At the MACE-MPA-0+D3(BJ) (machine-learned potential) level, Y2GeSiO7 (Cm) (uniaxial [001] strain of -1%) shows an energy relative to the unstrained structure of 0.444 meV per atom and an axial stress under uniaxial loading (tensile positive) of -1.027 GPa.

At the GGA-PBEsol level, Ga3AlSbPAs2 (Pm) (-0.75% equibiaxial strain in (001)) shows a calculated energy gap of 0.42 eV.

At the GW (G0W0@PBE) level, SnPtS4 (P2/m) ((001) in-plane biaxial strain of +2%, no out-of-plane cell relaxation) shows a calculated energy gap of 1.63 eV.

According to r²SCAN, BaCa2Ti3O9 (Cmmm) (at p = 4.5 GPa) has an a of 5.496 Å, a b-axis lattice constant of 16.41 Å, a c of 3.874 Å, a ρ_calc of 4.801 g/cm3, a nearest-neighbor distance averaged over all atoms of 2.078 Å and a shortest bond length from O to its first coordination sphere of 1.911 Å.

At the PBE+D3(BJ) level, ZrSnS2Se2 (P3m1) (ε = +2% along [1-100], all other strain components zero) shows a calculated energy gap of 0.49 eV.

According to vdW-DF-C09, W2SSe3 (P-3m1) (remark: doubtful: it includes the strain energy of another functional's geometry) has a relative energy vs. P3m1 ordering of 0.758 meV per atom.

At the r2SCAN+rVV10 level, Na3PAs2I2 (Fmm2) shows a directional harmonic mean hole mass ⟨1/m_h*⟩⁻¹ of 0.870 m₀.

According to PBE+U, RbKCr2F8 (Pmmn) has an a of 7.597 Å, a b-axis lattice constant of 7.617 Å and a c of 6.375 Å.

According to MACE-MPA-0 (machine-learned potential), SnSe2O6 (Pa-3) has an atomic volume of 16.4 Å³ per atom.

According to GGA-PBE, SnGe2SiO8 (C2) has a calculated min. direct gap of 2.732 eV.

At the HSE level, lanthanum lutetium oxide (P63/mmc) (fixed YLuO3 cell) shows a calculated min. direct gap of 5.424 eV. As measured, unstrained LaLuO3 (perovskite, Pnma) has an optical gap of 5.6 eV.

At the GGA-PBE level, TaSiC2 (P-4m2) shows a C13 of 138.1 GPa, a C33 of 325.2 GPa and a C44 of 68.05 GPa.